1. Y₃Pd₃Zn₂Cd (Amm2): optPBE-vdW (remark: doubtful: it includes the strain energy of another functional's geometry) energy of mixing from YPdZn and YPdCd in the P-62m structure 1.411 meV/atom